Computed values

## RhPt2Bi4 (space group C2/m), (001) surface, 6.1 Å film
vdW-DF2 results
WF: 4.1 eV

## TiWO3 (titanium tungsten oxide) (space group C2/m), (100) face, 10.4 Å film
r²SCAN results
WF: 4.0 eV

## intermetallic Hf2Pd2Au, (001) slab, about 10 Å thick (on the ordered crystal's own axes)
HISS results
WF: 4.3 eV

## intermetallic CaAg3Ga3(010) surface (space group P21/m), 8.7 Å film
r2SCAN+D4 results
WF: 3.9 eV

## intermetallic YbPdZn(001) surface (space group Pnma), 15.6 Å film
GGA-PBEsol results
WF: 2.9 eV

## La2Sb (space group P4/nmm), (101) surface, 8.2 Å film
r²SCAN results
WF: 2.3 eV

## NbNi3 (space group R-3m), (0001) surface, 19.2 Å film
HSE12 results
WF: 5.0 eV

## CuZnTe2 (space group P3m1), (11-20) surface, 6.2 Å film
HSEsol results
WF: 5.7 eV

## Fe2Co2Ni (space group I4mm), (110) surface, 3.5 Å film
GGA-PBEsol results
WF: 4.7 eV

## Mg4Rh2Ag3 (space group P-3m1), (10-10) surface, 15.4 Å film
mBEEF results
WF: 4.0 eV

## intermetallic WAl(111) surface (space group Fd-3m), 10.8 Å film
HSE results
WF: 4.7 eV

## intermetallic BaCu2Al, (10-10) slab, about 7 Å thick (on the ordered crystal's own axes), with Au for the outermost Cu
GGA-PBEsol results
WF: 3.3 eV

## intermetallic LaGa2Al4(100) surface (space group Cmmm), 6.3 Å film
TM results
WF: 3.9 eV

## Hf4TiN4 (hafnium titanium nitride) (space group I4/m), (001) face, 4.5 Å film
TM results
WF: 2.9 eV

## Ca2RhN2 (space group I4/mmm), (001) surface, 18.4 Å film
optB88-vdW results
WF: 2.8 eV

## Ti2MoAu (space group P4/mmm), (110) surface, 6.8 Å film
r²SCAN results
WF: 4.4 eV

## LaFeO3 (space group R-3c), (11-20) surface, 5.4 Å film
GGA-PBEsol results
WF: 4.2 eV

## epsilon-Fe2N-type ditungsten carbide(11-20) surface, 10.4 Å film
HSEsol results
WF: 3.8 eV
experiment: W2C (phase not stated): work function 4.58 eV (Richardson constant 190 A/cm2K2)

## intermetallic Nb8Rh(110) surface (space group I4/mmm), 6.8 Å film
r²SCAN results
WF: 4.6 eV

## intermetallic CaAuZn2, (010) slab, about 10 Å thick (on the ordered crystal's own axes), with Li for the outermost Ca
BEEF-vdW results
WF: 3.9 eV

## intermetallic NiAl4(110) surface (space group I4/mmm), 3.9 Å film
HSE results
WF: 4.5 eV

## RuNbO4 (ruthenium niobium oxide) (space group P-421m), (100) face, 4.8 Å film
r²SCAN results
WF: 5.9 eV

## intermetallic Cr2Rh3Pt4(001) surface (space group C2/m), 7.6 Å film
LDA results
remark: not the ground state
WF: 4.8 eV

## Ni3AgSn2Bi (space group Cm), (010) surface, 6.3 Å film
HSE results
WF: 4.4 eV

## intermetallic Nb2W5(0001) surface (space group R-3m), 12.9 Å film
r²SCAN results
WF: 4.2 eV

## intermetallic Mg4CuZn(100) surface (space group I422), 13.1 Å film
optB88-vdW results
WF: 3.7 eV

## Y2SnC (yttrium tin carbide) (space group P63/mmc), (10-10) face, 15.5 Å film
vdW-DF3-opt1 results
WF: 3.3 eV

## Pd2NiTe2 (palladium nickel telluride) (space group Ibam), (010) face, 16.9 Å film
GGA-PBEsol results
WF: 4.5 eV

## Hf2CuGe, (010) film, about 8 Å thick (on the ordered crystal's own axes)
WC results
WF: 3.8 eV

## intermetallic MgScPd4Ga2(10-10) surface (space group R-3m), 5.1 Å film
r²SCAN results
WF: 4.0 eV

## BaSrPtSi (barium strontium platinum silicide), (11-20) slab, about 11 Å thick (on the ordered crystal's own axes), with K for the outermost Ba
r²SCAN results
WF: 2.5 eV

## intermetallic Ti2ZnAl3, (100) slab, about 8 Å thick (on the ordered crystal's own axes)
vdW-DF-cx results
WF: 4.3 eV